Simulation summary

compound; system; functional; remark; site spin magnetisation (Voronoi-cell integration) [electrons]
monoclinic O2Zr; yttrium at the zirconium position, charge +1, spin 1, about C1 symmetry, nucleus: Zr with 7 O at 2.09 to 2.17 Å, 2.17 Å from the atom with the most spin; DD-PBE0 on HSE06 geometries; a lower, rearranged state exists; -0.033